Simulation summary

Sc4HfZr3N8 in R-3m, #166 / r2SCAN meta-GGA / average partial charge on scandium by Bader partitioning: 1.79 e / average partial charge on hafnium by Bader partitioning: 2.17 e / average partial charge on zirconium by Bader partitioning: 2.08 e / average partial charge on nitrogen by Bader partitioning: -1.95 e
TlTaSBr4 in C2, #5 / r2SCAN+rVV10 / average partial charge on thallium by Bader partitioning: 0.76 e / average partial charge on tantalum by Bader partitioning: 2.21 e / average partial charge on sulfur by Bader partitioning: -0.81 e / average partial charge on bromine by Bader partitioning: -0.54 e
Ag7Zn2GaSn2 in Cmmm, #65 / r2SCAN meta-GGA / average partial charge on silver by Bader partitioning: -0.14 e / average partial charge on zinc by Bader partitioning: 0.20 e / average partial charge on gallium by Bader partitioning: 0.23 e / average partial charge on tin by Bader partitioning: 0.17 e
calcium magnesium dioxide in Pmmn, #59 / r2SCAN meta-GGA / average partial charge on calcium by Bader partitioning: 1.50 e / average partial charge on magnesium by Bader partitioning: 1.74 e / average partial charge on oxygen by Bader partitioning: -1.62 e
WP3O9 in Cc / r2SCAN+U / average partial charge on tungsten by Bader partitioning: 2.23 e / average partial charge on phosphorus by Bader partitioning: 3.91 e / average partial charge on oxygen by Bader partitioning: -1.55 e
UPt3 in P63/mmc / r2SCAN meta-GGA / average partial charge on uranium by Bader partitioning: 1.80 e / average partial charge on platinum by Bader partitioning: -0.60 e
Na3AsBr6 in P2_1/c, #14 / r2SCAN+rVV10 / average partial charge on sodium by Bader partitioning: 0.88 e / average partial charge on arsenic by Bader partitioning: 1.09 e / average partial charge on bromine by Bader partitioning: -0.62 e
β-Zr2N2S / r2SCAN meta-GGA / average partial charge on zirconium by Bader partitioning: 2.34 e / average partial charge on nitrogen by Bader partitioning: -1.69 e / average partial charge on sulfur by Bader partitioning: -1.30 e